Computed values

HSE06 + SOC run on K2PdH4 in I4/mmm, electrons in the conduction band finished: thermopower at 300 K for a doping level of 1e+18 cm⁻³ = -470 μV/K, thermopower at 300 K for a doping level of 1e+19 cm⁻³ = -275 μV/K, thermopower at 300 K for a doping level of 1e+20 cm⁻³ = -106 μV/K, thermopower at 300 K for a doping level of 1e+21 cm⁻³ = -45 μV/K
r2SCAN meta-GGA run on Na5ErMo4O16 in I41/a finished: vibrational free energy at 50 K = 66 meV/atom, vibrational free energy at 100 K = 64 meV/atom, vibrational free energy at 200 K = 53 meV/atom, vibrational free energy at 298 K = 33 meV/atom, vibrational free energy at 600 K = -62 meV/atom, vibrational free energy at 1000 K = -243 meV/atom
r2SCAN+rVV10 run on Mg2HgZnSe4 in I-42m finished: specific heat at constant volume at 298 K = 0.297 J/g·K
r2SCAN+rVV10 run on Cu2Al2Te3Se in C2, for T = 300 K finished: lattice thermal conductivity κL = 8.4 W/m-K, isotopically pure κph = 8.6 W/m-K, lattice thermal conductivity at a crystallite size of 100 nm = 3.6 W/m-K, thermal diffusivity of the lattice = 5.5 mm²/s, CV = 1.52 MJ/(m³ K), heat-capacity-weighted relative anharmonic linewidth (% of phonon frequency) = 1.5